r²SCAN gives Fe4Ni3PtSi16 (space group I4/mmm, No. 139) a modulus of elasticity in shear of 66.5 GPa and a Young's modulus E of 178 GPa.